DFT results

amorphous HfO<sub>2</sub> surface of 6.7 OH/nm² carrying the O-MoO<sub>2</sub>Cl* product of the MoO<sub>2</sub>Cl<sub>2</sub> step O-H* + MoO<sub>2</sub>Cl<sub>2</sub> → O-MoO<sub>2</sub>Cl* + HCl, reaction MoO2Cl* + H2 → MoHOCl(OH)*, 1.19 nm² cell by r2SCAN+rVV10 (remark: not checked against measurements; a lower path may exist; one patch of a glass that a learned potential made) => activation barrier relative to the adsorbed state 1.39 eV, energy of the transition state with respect to the separated reactants 1.28 eV
clean Ru(0001) surface, reaction Ta(NtBu)(NMe2)3 → Ta(NtBu)(NMe2)2* + NMe2* (Ta(NtBu)(NMe2)3 = (tert-butylimido)tris(dimethylamido)tantalum) at a full inhibitor layer of (dimethylamino)trimethylsilane (bound by SiMe3(NMe2) → SiC5H14N* + ½ H2; 1.9 per nm²), 1.57 nm² cell by optB88-vdW//r2SCAN+rVV10 (remark: not checked against measurements; from a constrained structure, not a true saddle; the inhibitors move aside, over an unknown barrier) => energy of the transition state with respect to the separated reactants 1.39 eV, activation barrier relative to the adsorbed state 2.05 eV, ΔE‡ shift of the TS level by the inhibitor (inhibited − uninhibited, best site on each) 4.32 eV
Fd-3m silicon host with arsenic impurities at 3.12% occupancy of the Si site (1.5×10²¹ cm⁻³), periodic array of neutral dopants, at the undoped r2SCAN lattice, no spin-orbit coupling by HSE06 on r2SCAN geometries (remark: not checked against measurements) => host-core-aligned shift of the valence band maximum (VBM) with doping -0.099 eV, VBM spectral weight 98 %, VBM weight on As 3.1 %, energy shift of the bottom of the conduction band on doping, with the cores of the host atoms lined up -0.146 eV, spectral weight retained by the conduction band edge 94 %, fraction of the conduction band edge state on arsenic 6.9 %
a-InZnO (In:Zn = 2:1), O vacancy (charge +1; the missing O was bonded to 3 In; nearest metals In at 1.9 Å, In at 2.1 Å, In at 2.2 Å, Zn at 3.5 Å and Zn at 3.6 Å) by DFT-HSE06 (remark: not checked against measurements; a learned potential made the glass; the structure isn't a minimum in HSE06; it may ionize in a larger cell) => excess energy over the mean of the next higher and next lower charge states (positive means never the ground state) 0.75 eV